First-principles data

Task: estimate the DFT-r2SCAN result for CuTaS3 (Pnma).
Answer: rms displacement at 298 K (S, a) 0.091 Å, rms displacement at 298 K (S, b) 0.084 Å and rms displacement at 298 K (S, c) 0.090 Å

Q: What does r2SCAN+U give for orthorhombic BaNiO2 (barium nickel oxide) (Cmcm, #63)?
A: The rms displacement at 298 K (Ba, a) is 0.095 Å, the rms displacement at 298 K (Ba, b) is 0.079 Å, the rms displacement at 298 K (Ba, c) is 0.130 Å, the rms displacement at 298 K (Ni, a) is 0.078 Å, the rms displacement at 298 K (Ni, b) is 0.081 Å and the rms displacement at 298 K (Ni, c) is 0.088 Å.